Computed values

Compound & Symmetry & Method & Density of states within about 0.2 eV of the Fermi level [states/eV per atom] & Spin polarisation near the Fermi level [%] & Largest spin moment on one atom [μB] \\
\hline
hexagonal WReS4 & P-6m2 & LDA & 0.619 & 2.50 & 0.083 \\